## NiSiF6·6H2O (R-3, #148)
HSE06 hybrid DFT results
calculated band gap: 6.77 eV

## InSr5S6 (C2/m, #12)
r²SCAN+rVV10 results
calculated band gap: 0.36 eV

## CuCo2Zr6 (Immm, #71)
r2SCAN meta-GGA results
calculated band gap: 0.00 eV

## SiSb (C2/m)
HSE06 hybrid DFT results
calculated band gap: 0.95 eV

## WFeNi14 (P4/mmm)
r2SCAN meta-GGA results
calculated band gap: 0.00 eV

## SrMgGe (Pnma)
HSE06 hybrid DFT results
calculated band gap: 0.40 eV

## ordered ScSb0.5P0.5 (P63/mmc, #194)
r2SCAN meta-GGA results
calculated band gap: 0.00 eV

## RbNiPaTe3 (P21/m)
HSE06 hybrid DFT results
calculated band gap: 0.77 eV

## ZnAgAsS3 (Cc, #9)
HSE06 hybrid DFT results
calculated band gap: 2.89 eV

## ZnTlKF4 (I4mm, #107)
HSE06 hybrid DFT results
calculated band gap: 5.21 eV

## ScBaTe2F (P4/mmm, #123)
HSE06 hybrid DFT results
calculated band gap: 0.88 eV

## C7H10FN3O3S (P-1)
HSE06 hybrid DFT results
calculated band gap: 4.83 eV